With rev-vdW-DF2, we obtain for an ordered monolayer of the thiol C11H25NS (R-SH → RS* + ½ H2, R = 11-aminoundecyl) on unmodified iridium (111) (molecules packed at 5.24 per nm², 1 to a cell) (remark: not checked against measurements) a work function of the uncoated surface of 5.79 eV.
With HSE06, we obtain for an oxygen divacancy in zircon-type ZrSiO$_{4}$ (charge -3, spin 1/2, about C1 symmetry, nucleus: Zr with 6 O at 2.13 to 2.72 Å and 1 Zr at 3.09 Å, 3.09 Å from the atom with the most spin) (remark: hardly checked against measurements for such a metal; the orbital term is left out, and may be large; the isotropic part lacks core polarization) an axial ⁹¹Zr hyperfine coupling b (A∥ = a + 2b) of -9.56 MHz.
With r²SCAN+rVV10, we obtain for the reaction Si-O + H2 → Si-H + H-O of one molecule with one Si-O bond in amorphous-phase Al$_{2}$SiO$_{5}$ (at one 1.61 Å bond picked for a low product, with the attacked Si bonded to 4 O, and the leaving O to 1 Si and 1 Al at an angle of 113° to the bond, in the product) (remark: a learned potential made the glass; other bonds change too) a distance from the attacked Si to the leaving O of 2.95 Å, a distance from the attacked Si to the molecule's attacking H of 1.46 Å, a distance from the molecule's attacking H to the transferred H of 3.14 Å and a distance from the leaving O to the transferred H of 0.96 Å.
Calculations on interfacial Ar in the Cu(111)/Si$_{3}$N$_{4}$(0001) coincidence interface (beta polymorph of Si$_{3}$N$_{4}$) (0.50 nm² of interface per solute atom, surface cell ratio 9:1, relative rotation 0°, residual Si$_{3}$N$_{4}$ strain -0.3% / -0.3%) with RPBE (remark: not checked against measurements; an idealized interface, with no sites tried inside the Si3N4) yield a segregation energy from a substitutional site in bulk Cu (negative if bound) (most stable site) of -2.11 eV.
Calculations on Na on Al's site in α-Al2O3 in R-3c (charge +1, spin 3/2, about C3 symmetry, nucleus: Na with 6 O at 2.12 to 2.23 Å, part of the defect, 2.12 Å from the atom with the most spin) with DD-PBE0 on HSE06 geometries (remark: the ground state is unsure; the isotropic part lacks core polarization) yield an isotropic ²³Na hyperfine coupling a of 13.8 MHz and an axial ²³Na hyperfine coupling b (A∥ = a + 2b) of -1.12 MHz.
Calculations on the reaction O-H* + Ti(NMe2)4 → O-Ti(NMe2)3* + HNMe2 (first ligand exchange) on Si$_{0.5}$Ge$_{0.5}$(100):OH,H with OH bonded to each dimer Si and H to each dimer Ge, on alternate sides of the row (surface supercell of 1.22 nm²) with ωB97M-V//r²SCAN+rVV10 (remark: not checked against measurements; one random arrangement of the alloy) yield an adsorption energy before reaction (negative if bound) of -0.92 eV, a reaction energy (from the separated reactants to the separated products) of -1.53 eV, a reaction energy (from the separated reactants to the adsorbed products, before desorption) of -1.82 eV and a desorption energy of the gaseous product of 0.29 eV.
With HSE06 on r²SCAN geometries, we obtain for InSb (F-43m) with Be replacing 6.25% of the In atoms (9.0×10²⁰ cm⁻³) (neutral dopant repeated periodically, cell clamped at the dopant-free r2SCAN+rVV10 lattice, SO coupling ignored) (remark: not checked against measurements) a shift of the valence band edge on doping (aligned at the host's cores) of 0.082 eV, a spectral weight kept by the valence band edge of 97 %, a share of the valence band edge on Be of 0.7 %, a shift of the conduction band edge on doping (aligned at the host's cores) of 0.107 eV, a spectral weight kept by the conduction band edge of 99 % and a share of the conduction band edge on Be of 2.0 %.
Calculations on a surface Ta atom (bonded to 5 O, and to N of the adsorbate; 3.8 Å below the adsorbate-free surface's top heavy atom) beside intact adsorbed aniline on a-Ta$_{2}$O$_{5}$ (4.7 OH/nm²) (adsorption density 0.79 nm⁻²) with HSE06 ΔSCF on r²SCAN+rVV10 geometries (remark: its lab check passed, but had no case like this; one small patch, and a learned potential made the glass; the surface is metastable, as it has a lower form; its calibration, in a metal, may not carry over; less sure for a transition metal in a compound) yield a core-level Ta 4f7/2 binding energy (from the vacuum level of the adsorbate-free surface, calibrated to one measured line) of 30.85 eV.